DFT results

PET-OMAD-S (machine-learned potential) gives ordered PdAl0.75In1.25 (P-43m, No. 215) a mean atomic volume of 19.8 Å^3/atom.
HISS predicts that Ca3NbO4 (P2/c, No. 13) has a density of states within about 0.4 eV of the Fermi energy of 0.097 states/eV per atom.
DFT-PBEsol predicts that RbNaLi2Te2 (P4mm) (remark: without LO-TO splitting) has a top zone-centre optical mode of 349 1/cm.
vdW-DF2 gives FePtO3 (R-3, No. 148) (remark: not the ground state) a density of states within about 0.2 eV of the Fermi energy of 0.878 states/eV per atom and a largest single-site spin moment (m_max) of 3.542 μB.
DFT (LDA) predicts that CaAg2SnSe4 (I-4, No. 82) has a calculated direct gap Eg,dir of 0.475 eV.
OFR2 predicts that CaLaPd2As2 (P-3m1, No. 164) (uniaxially strained by +1.2% along [11-20]) has a density of states within about 0.2 eV of the Fermi energy of 0.295 states/eV per atom.
DFT-r2SCAN predicts that Pb5ZnS6 (P-3m1, No. 164) has a calculated direct gap Eg,dir of 0.716 eV.
rSCAN gives Nb2Cu3Ag (P-6m2, No. 187) (remark: doubtful: it includes the strain energy of another functional's geometry) an E_mix (ref. NbCu2 and NbAg2, both P6/mmm) of 39.37 meV atom⁻¹.
DFT-r2SCAN predicts that In2Al3As3Bi2 (Imm2, No. 44) (in the In2Al3As3Sb2 lattice) has an average nearest-neighbor distance of 2.568 Å and an average nearest-neighbor distance at the 4-coordinate Bi site of 2.742 Å.
PET-OMat-S (machine-learned potential) gives ordered In0.2Ga0.4Al0.4P (I-4m2, No. 119) (remark: without LO-TO splitting) a top zone-centre optical mode of 443 1/cm.
LAK predicts that CdSi (Cmcm, No. 63) has a density of states within about 0.4 eV of the Fermi energy of 0.275 states/eV per atom.
rSCAN predicts that ordered CaAl1.5Ga0.5Te4 (Pm, No. 6) (remark: doubtful: it includes the strain energy of another functional's geometry) has a heat of formation of -0.90 eV/atom.